Simulation summary

## tungsten disulfide (No. 194), 2H structure, (0001)[11̄00] shear strain applied, other strain components free to relax
r2SCAN+rVV10 results
strain energy at 5.7% shear strain: 2.4 meV/atom
strain energy at 6.1% shear strain: 2.7 meV/atom
strain energy at 7% shear strain: 3.2 meV/atom

## HfSiO4 (I41/amd), As migration by the interstitial mechanism, path: the lowest for long-range travel, charge +3
DFT (PBEsol) results
remark: not checked against measurements
migration energy: 1.22 eV

## pristine rhodium (111) substrate, C atom (in C5H7O2; bonded to 3 H and C; one of 2 alike) of the adsorbed product of the step Cu(acac)2 → Cu(acac)* + acac*, adsorbate coverage of 1.01 per nm²
r2SCAN ΔSCF on r2SCAN+rVV10 geometries results
remark: its lab check passed, but had no case like this; the product may have lower forms
C 1s core-level binding energy relative to EF (calibrated against one experimental peak): 284.04 eV

## interstitial Hf in amorphous TaN, starting positions at the largest voids, after relaxation, mean over sites
DFT (r2SCAN) results
remark: this method missed its lab check; a learned potential made the glass; an estimate, as the glass settled further at some sites; single hops understate the barrier to diffusion
solution energy at the transition state of the lowest-barrier hop (bulk Hf reference): 1.54 eV

## aqueous-phase rupture of the Si–O linkage by H2O in gallium silicate modeled as the cluster SiF₃-OGa(OH)₂(H₂O), 3 additional explicit water molecules, pure water, associative mechanism
LC-ωPBE-D3(BJ)/SMD//B3LYP-D4 results
remark: this method missed its lab check; the change with temperature is unreliable; the metal has fewer neighbors than in many solids, so may react far more easily than its film; the metal may hold too few waters; forms with a further bridge, which can be much lower, were left out
base-10 logarithm of the per-bond Eyring rate (s⁻¹) in neat water at 80 °C: 6.6
base-10 logarithm of the per-bond Eyring rate (s⁻¹) in neat water at 160 °C: 7.0

## bare hexagonal La2O3(0001), ordered monolayer of C6H6O (R-OH → RO* + H*, R = phenyl, H* on a surface anion), 3.74 molecules per nm², 2 per cell
optB88-vdW on rev-vdW-DF2 geometries results
remark: this kind of calculation missed its lab check; such changes were mostly too negative; includes a rearrangement of the surface
work function shift ΔΦ on coating (vacuum-level step, excluding band bending): -0.72 eV

## PtAl2 (Fm-3m), free-standing 3.15 nm thick (100) film, 21 atomic layers, both faces Al-terminated, 300 K, current along [001]
DFT (r2SCAN) results
remark: not checked against measurements
conductance per unit width in the ballistic limit (Fermi energy shifted by -0.2 eV): 33.9 G₀/nm
conductance per unit width in the ballistic limit (Fermi energy shifted by -0.1 eV): 33.3 G₀/nm
conductance per unit width in the ballistic limit (Fermi energy shifted by +0.1 eV): 32.5 G₀/nm
conductance per unit width in the ballistic limit (Fermi energy shifted by +0.2 eV): 31.6 G₀/nm

## W self-diffusion along the coincidence interface of W(110) with Al-terminated α-Al2O3(0001), lattices matched 11:4 by surface cells, in-plane rotation 7.1°, Al₂O₃ lattice strained to fit by 3% and -3.4%
DFT (PBEsol) results
remark: the same calculation in r2SCAN missed its lab check; an idealized interface; metastable, as the host can rebuild around the defect; the cell's two interfaces act on each other across the thin layer
energy barrier for migration of tungsten self-interstitials parallel to [1̄11]: 2.46 eV
energy barrier for migration of tungsten self-interstitials parallel to [11̄2]: 2.46 eV

## Nb(CH₃)₃Cl–Cl bond-breaking step Nb(CH₃)₃Cl₂* → Nb(CH₃)₃Cl* + Cl* on Si-terminated NbSi₂(101̄2) with 6.5 CH₃ nm⁻² preadsorbed, A = 1.53 nm²
rev-vdW-DF2 results
remark: this method missed its lab check on clean surfaces' barriers; the surface itself rearranges; the barrier may be far too high, as the path may not begin at the reactant's lowest pose; the layer rearranges into a higher form than its reference, and a lower one may exist; may include a further rebuilding of the surface; no saddle was found on the path
proposed-path barrier height above the adsorbed initial state: 1.77 eV

## otherwise clean Si(001)-(2×1) with all first-layer atoms being Ge, reaction Si2H5* → SiH(SiH3)* + H* (decomposition of an adsorbed fragment; the group's H moves to a surface Ge atom that is two bonds from its site, and its Si atom bonds to a surface Ge atom that is two bonds from its site) at the two atoms of one dimer (Ge-Si2H5 and Ge-H), surface supercell of 2.36 nm²
r2SCAN+rVV10 results
remark: not checked against measurements; the reference surface relaxed to a lower form
reaction energy to the product, at the best site found: -0.21 eV

## GaAl3P4 (P-43m), Rh on Al's site, an ordered alloy
DD-RSH-CAM results
emission bandwidth at 300 K for electron capture by a center of charge 0: 0.30 eV

## Al6Re (Cmcm), interstitial O next to a vacancy of Al, vacancy on the 8f Al site, in a hole beside the vacant site
PBEsol + defect scattering theory results
remark: not checked against measurements; only the initial slope, as a whole at.% may add far less
direction-averaged residual resistivity per atomic percent in the dilute limit: 74.3 μΩ cm per at.%